DFT results

| Crystal | Symmetry | Case | Method | Remark | Formation energy with Fermi level in mid gap [eV] |
|---|---|---|---|---|---|
| orthorhombic SrMgSi | Pnma, #62 | V(Sr), growth conditions giving the lowest defect formation energy | r²SCAN with HSE06 band edges | - | 1.61 |
| tetragonal ThCl4 (thorium tetrachloride) | I41/amd, #141 | Cl(i), growth conditions giving the lowest defect formation energy | r²SCAN+rVV10 with HSE06 band edges | - | 0.33 |
| trigonal CsTa3O6(SeO3)2 | P-3m1, #164 | H(i), growth conditions giving the lowest defect formation energy | r²SCAN with HSE06 band edges | further charges may be stable | -0.13 |
| zinc aluminate spinel | - | Er(Zn), growth conditions giving the lowest defect formation energy | r²SCAN with HSE06 band edges | - | 1.02 |